First-principles data

LaScTe₃ in P3m1, fixed LaAlTe₃ cell by LDA+SOC -> hole mass (harmonic mean over directions) 0.618 m_e